Simulation summary

Ge<sub>2</sub>S<sub>2</sub>Se<sub>4</sub>Te in C2, monoclinic by rVV10 => calculated E<sub>gap</sub> 0.00 eV